r2SCAN meta-GGA predicts that the (11-20) surface of Mg3NiSbTe2 (R3m) has a molecular H2 adsorption energy (DFT, r2SCAN) of -0.50 eV. r2SCAN meta-GGA predicts that a (112)-oriented tetragonal NbGa3 surface (I4/mmm) has a molecular H2 adsorption energy (DFT, r2SCAN) of -0.78 eV.